Computed values

crystal; space group; functional; remark; result
ordered SnSe₁.₅Te₀.₅; P6̄m2, no. 187; MS2; doubtful: it includes the strain energy of another functional's geometry; formation energy -0.11 eV per atom
Mg₂Zn₂SnPbO₈; C2/m, no. 12; AM05; -; theoretical band gap 1.48 eV
ordered CdSe₀.₇₅Te₀.₂₅; Cm, no. 8; GGA-PBEsol; -; theoretical band gap 0.32 eV
MgBePH; P3m1, no. 156; LDA; doubtful: it includes the strain energy of another functional's geometry; formation energy -0.38 eV per atom
BaSrCa₂Sb₂O; I4mm, no. 107; MACE-MPA-0 (machine-learned potential); -; volume 29.5 Å³ per atom
Mg3Sc6Hf2Ti; Cmmm; vdW-DF-C09; -; volume 22.1 Å³ per atom
Be₂Zn₄S₂TeSe₃; C2, no. 5; r²SCAN; -; "hole mass (harmonic mean over directions) 0.359 m_e; highest zone-centre vibration of the computed cell 513.0 cm⁻¹; energy of mixing from BeZn2SSe2 and BeZn2STe2 in the Imm2 structure 8.549 meV/atom"
SrS₂; C2/c, no. 15; r²SCAN; -; "density 3.269 g/cm³; mean distance to the nearest neighbour 2.418 Å; lattice constant a 9.078 Å; lattice constant b 4.560 Å; lattice constant c 8.477 Å; β of the conventional cell 118.5 °"